Computed values

Nb2Mo2Se3S3 (#6) by PET-OMat-S (machine-learned potential) → volume 18.8 Å³/atom
4Hc-tantalum diselenide by PBE+D3(BJ) → lattice constant a 3.426 Å, lattice constant c 24.87 Å, density 8.904 g/cm³, mean distance to the nearest neighbour 2.595 Å, mean spacing of the layers 6.218 Å; vs measured: a = 3.436, c = 25.532 Å (4Hc); TaSe2 (α): density 8.6 g/cm³